First-principles data

Sn2Si5 (C2/m)
functional: PET-MAD-S 1.6 (machine-learned potential)
mean atomic volume: 23.9 A^3/atom

Ti4IrCu (P4/mmm)
functional: r²SCAN
mean atomic volume: 15.3 A^3/atom